DFT results

Formula  Case  Theory  Remark  ΔH(298 K) relative to separated reactants [kJ/mol]
reactant complex of the gas-phase reaction Ru(C2H5)Cp(CO)2 + Si(OH)2(OSiH3)2 → Ru(OSi(OH)(OSiH3)2)Cp(CO)2 + C2H6  singlet; second reactant: a molecular model of a geminal silanol; surface modeled: silica  ωB97M-V//ωB97X-D3(BJ)  not checked against measurements  -25.9
reactant complex of the gas-phase ligand exchange Ga(CH3)3 + Si(CH3)3(N(CH3)2) → Ga(N(CH3)2)(CH3)2 + Si(CH3)4  multiplicity: singlet  PBE0-D3(BJ)//ωB97X-D3(BJ)  not checked against measurements  -69.0
reactant complex of the gas-phase ligand exchange Cu(iPr-amd) + BCl3 → CuCl + BCl2N(C(CH3)(NCH(CH3)2))(CH(CH3)2)  singlet; iPr-amd: N,N'-diisopropylacetamidinate  PW6B95-D3(BJ)//ωB97X-D3(BJ)  not checked against measurements  -99.9
reactant complex of the gas-phase silylation Ru(CH2CHCH2)2(cod) + Si2H6 → Ru(CH2CHCH2)(SiH3)(cod) + SiH3CH2CHCH2  singlet; cod: 1,5-cyclooctadiene  r2SCAN-D4//ωB97X-D3(BJ)  not checked against measurements  59.7